DFT results

## trigonal Nb-Ta compound NbTa$_{2}$ in P$\bar{3}$m1, no. 164
PBE results
remark: without LO-TO splitting
highest optical phonon frequency at Γ: 168 cm-1

## Al in Fm-3m
PBE results
a-axis length: 4.039 angstrom
density: 2.721 g/cm^3
mean nearest-neighbour (NN) spacing: 2.856 angstrom
min. NN distance for Al: 2.856 angstrom
experiment: a = 4.05 Å (99.5% purity), density 2.7 g/cm³ (fcc)

## MnFeCo3Ni3 in P4mm
PBEsol results
mean atomic volume: 10.6 A^3/atom

## cubic Cu-Pd-Sn compound Cu$_{2}$PdSn in F$\bar{4}$3m, no. 216, constrained to the Cu$_{2}$NiSn lattice
PBEsol results
calculated energy gap: 0.00 eV

## Al6TeSe2S3 in Cm
LDA results
calculated direct band gap: 1.350 eV

## MgZn5O6 in R3, +1.5% biaxial strain in the (10-10) plane
rigid-ion Morse (force field) results
elastic strain energy: 2.617 meV atom⁻¹
mean in-plane stress σ$_{∥}$ (positive = tensile): 2.481 GPa

## Fe3CoB4 in Pm
SevenNet-l3i5 (machine-learned potential) results
lowest zone-center optical phonon frequency (negative if imaginary): 163.9 cm-1

## trigonal Co-Ni-Cu compound Co$_{3}$Ni$_{4}$Cu$_{3}$ in P3m1, no. 156, ε$_{biax}$ = -1% in the (0001) plane
vdW-DF results
calculated energy gap: 0.00 eV